crystal & symmetry & system & functional & valence band maximum below the vacuum level [eV] \\
\hline
MgTa2N4 (001) surface & No. 63 & half a layer of MgN termination above N, from the bulk band edges & r²SCAN & 5.93 \\
TiSi2O6 (100) surface & No. 15 & 2 O termination above Si, from the bulk band edges & r²SCAN & 8.40 \\